First-principles data

Crystal & Space group & System & Theory & Remark & ΔH$_f$ [eV per atom] \\
\hline
molybdenum disulphide (MoS$_2$) & - & ultrathin sheet & PET-OMAD-S (machine-learned potential) & - & -0.8 \\
Cr$_4$Sn$_2$CN & P$\bar{3}$m1 & - & WC & - & -0.2 \\
Li$_4$Ga$_4$SSe$_7$ & P3m1 & - & DFT (LDA) & doubtful: it includes the strain energy of another functional's geometry & -0.6 \\
ScIn$_3$O$_6$ & R3 & - & SevenNet-0 (machine-learned potential) & - & -2.1 \\